## SrZrBi2O8 (C2/m, no. 12)
DFT-r2SCAN results
average distance from the Bi site to its 4 nearest neighbors: 2.103 Å

## CdBi2Te2Se2 (C2, no. 5)
DFT-HSE06 results
average distance from the Bi site to its 4 nearest neighbors: 2.927 Å